| crystal | space group | case | functional | remark | result |
|---|---|---|---|---|---|
| surface reaction CHNH2* → NH2* + CH* on the N termination of ε-phase TaN(10-11) | - | - | rev-vdW-DF2 | - | breaking C-N bond distance at the TS 1.92 Å; absolute value of the transition-state imaginary frequency, frozen slab 474 cm^-1; Q_ads^TS (Bader, net) -1.07 e; ZPE difference between transition state and initial state -0.08 eV |
| interstitial O in amorphous In-Zn oxide (In:Zn = 1:3) | - | at a site where it rests at charge 0 as a peroxide ion, with O bonded to Zn at 1.94 Å, Zn at 2.09 Å, In at 2.42 Å, and O bonded to Zn at 2.01 Å, In at 2.16 Å, Zn at 2.50 Å, Fermi level at the conduction band minimum, against ½O2 | HSE06 (relaxed in HSE06) | a learned potential made the glass; not checked against measurements, and a related check on crystals missed; one site in one model | energy of formation for charge state 0 0.89 eV; energy of formation for charge state -1 0.75 eV; energy of formation for charge state -2 0.14 eV |
| amorphous SiO2 with 4.1 OH per nm² | - | reaction O-H* + Mo(cht)(CO)3 → O-Mo(CO)3(cht·H)* (Mo(cht)(CO)3 = tricarbonyl(cycloheptatriene)molybdenum) at a full inhibitor layer of butylphosphonic acid (bound by BuPO3H2 + OH* → PC4H10O3* + H2O; 3.4 per nm²), 1.45 nm² cell | ωB97M-V//r²SCAN+rVV10 | not checked against measurements; an unconfirmed saddle; one patch of a glass that a learned potential made; the slab has a lower form | ΔE_TS (vs. separated reactants) 2.28 eV; activation barrier from the adsorbed state 3.10 eV; transition-state destabilization by the inhibitor (positive if raised), inhibited minus uninhibited surface at their respective best sites 2.25 eV |
| lone tungsten atom on a free-standing one-layer h-BN membrane with a 21.8° pentagon/heptagon tilt grain boundary of the N-N bonded type | - | - | HSE06+rVV10 on r²SCAN+rVV10 geometries | the same calculation in r2SCAN+rVV10 missed its lab check; the highest hop lies on one face, not in the crossing | penetration transition-state energy vs. free atom 0.63 eV; relative energy of the pass-through transition state (zero: adatom on pristine sheet) 0.96 eV |
| cluster of 5 Ag atoms on pristine, unpassivated wurtzite ZnO(10-10) | - | putative global minimum, unreacted with the surface | rev-vdW-DF2 | the same calculation in r2SCAN+rVV10 missed its lab check | energy gain per atom on clustering of isolated adatoms (positive if clustering is favorable) 0.83 eV; detachment energy of one atom to an isolated adatom 0.99 eV; energy per atom above the bulk-metal reference 0.79 eV; cohesive energy per atom of the adsorbed cluster, including its bonding to the surface, vs. free atoms (positive = bound) 1.98 eV; fragmentation energy into adsorbed clusters of 3 and 2 atoms 0.71 eV |
| C in place of one Al atom 4.2 Å below the Al/Ni-terminated NiAl(110) surface | - | C relaxes off the site | rev-vdW-DF2 | this method missed its lab check on pure metals; metastable, as a structure with a displaced host atom lies lower | E_sub (C from CH4(g) − 2 H2(g), Al to Al(s)) 5.24 eV |
| pseudomorphic W on V(100) | - | - | r²SCAN+rVV10 | this method missed its lab check on wetting; the slab's magnetism may be an artefact | ΔE_f (ML 1) per atom vs. unstrained bulk metal, negative for wetting 0.76 eV; energy per atom to add ML 2, referenced to strain-free bulk metal 0.35 eV; energy per atom to add ML 3, referenced to strain-free bulk metal 0.28 eV; γ(1 ML/substrate) − γ(bare substrate), with μ_metal = E_bulk 1.37 J m⁻²; −E_ads per atom for the first monolayer, relative to free atoms (positive = bound) 7.59 eV; ΔE_bury per atom (first ML beneath one substrate layer) -0.67 eV |
| dissociation of adsorbed CH3CH2CH into adsorbed CH3CH2C and H on Ni(111) | - | - | harmonic transition-state theory on optB88-vdW//rev-vdW-DF2 | the same calculation in rev-vdW-DF2 missed its lab check on barriers; the saddle is mainly another motion than the bond's breaking | log10 k_f(200 °C) in s⁻¹ 11.7; log10 k_f(300 °C) in s⁻¹ 11.9; log10 k_f(400 °C) in s⁻¹ 12.1; log10 of the site-normalized backward rate constant in s⁻¹ at unit coverages, 300 °C 6.1 |
| solid Al(C2H6Te)Cl3 (C2H6Te has SMILES C[Te]C) | - | molecular crystal, space group Pbcm, 4 formula units per primitive cell | rev-vdW-DF2 | this method missed its lab check on differences between like compounds; melting and decomposition are ignored; this method overstates metal-organics' vapor pressures, on average over tenfold; this functional's sublimation energies depend on the pseudopotentials | base-10 logarithm of the vapor pressure in Pa at 25 °C -1.3; base-10 logarithm of the vapor pressure in Pa at 50 °C 0.1; base-10 logarithm of the vapor pressure in Pa at 100 °C 2.2; base-10 logarithm of the vapor pressure in Pa at 150 °C 3.8; temperature at which the vapour pressure of the solid reaches 1 Torr 370 K |
| amorphous indium gallium zinc oxide with an atomic ratio of In:Ga:Zn = 1:1:2 | - | O atom (bonded to 1 In and 2 Ga; 2.95 Å from the defect) at interstitial H (charge +1; as a hydroxyl; nearest metals Zn at 2.6 Å, In at 2.6 Å, In at 2.8 Å, Zn at 2.8 Å and Ga at 3.0 Å) | r2SCAN | not checked against measurements; a learned potential made the glass; without the cell's charged background, about 0.2 eV higher per unit of positive charge; with the core hole its sign may differ | ΔE_B(O 1s, initial state) with respect to the pristine-film O average -0.02 eV; initial-state O 1s core-level shift (CLS) from the same atom's binding energy in the pristine structure -0.20 eV |
| EtI adsorbed on Si(100)-(2×1), with one OH and one H on each dimer, and every OH on the same side of the row | - | molecular adsorption, coverage 0.85 nm⁻² | RPBE-D3//r²SCAN+rVV10 | not checked against measurements | ΔE_ads (negative means binding) -0.40 eV |
| β-Si3N4(0001) with NH2 and NH coverages of 6.0 and 6.0 nm⁻² | - | band of the antisymmetric N-H stretch of weakly hydrogen-bonded NH2 bonded to Si (2 modes per cell) at the reacting site before the step N-H* + SiMe3Cl → N-SiMe3* + HCl, lateral cell size 1.5 nm² | PBEsol | - | mean length of the bonds involved in the stretch 1.023 Å |
| clean TiN (100) facet | - | reaction [C2H3O2]* + Mo(PhEt)2 → [C2H3O2]Mo(PhEt)* + PhEt (Mo(PhEt)2 = bis(ethylbenzene)molybdenum) at a full inhibitor layer of acetic acid (bound by AcOH → C2H3O2* + ½ H2; 5.6 per nm²), 1.78 nm² surface unit cell, gas-phase pressure of 10 Pa | transition-state theory on rev-vdW-DF2//r²SCAN+rVV10 | not checked against measurements; a spectator ligand has slipped on or left its metal; an unconfirmed saddle; with estimated vibrations | log10 of the net rate per site in s⁻¹ at 150 °C, for this reaction in the absence of competing ones -40.8; log10 of the net rate per site in s⁻¹ at 250 °C, for this reaction in the absence of competing ones -33.4; log10 of the net rate per site in s⁻¹ at 350 °C, for this reaction in the absence of competing ones -28.3 |
| bare Ru(0001) surface | - | reaction [C2H3O2]* + Ru(PhEt)(Et-chd) → [C2H3O2]Ru(PhEt)* + Et-chd (Ru(PhEt)(Et-chd) = (1-ethyl-1,4-cyclohexadiene)(ethylbenzene)ruthenium) at a full inhibitor layer of acetic acid (bound by AcOH → C2H3O2* + ½ H2; 7.6 per nm²), less one molecule per cell,, lateral cell area: 1.57 nm² | optB88-vdW//r²SCAN+rVV10 | not checked against measurements | overall reaction energy, separated reactants to separated products 1.98 eV |
| Al (aluminum) | Fm-3m, #225 | unsupported (111) film with a thickness of 1.15 nm, made, 5 atomic layers thick, top surface covered by an ordered fluorine overlayer at 7.3 atoms nm⁻² | r2SCAN | - | relaxed interlayer spacing d_1,2 (layers numbered from the top) 2.441 Å; relaxed interlayer spacing d_2,3 (layers numbered from the top) 2.347 Å; relaxed interlayer spacing d_3,4 (layers numbered from the top) 2.301 Å |
| GaN(0001), with three F for every four top Ga atoms | - | surface F atom (bonded to 2 Ga; 0.5 Å below the surface's top heavy atom; one of 6 alike) | r²SCAN+rVV10 | the slab has an unscreened polarization field | smallest bonded F–Ga distance 1.95 Å; d_max(F–Ga) 2.18 Å |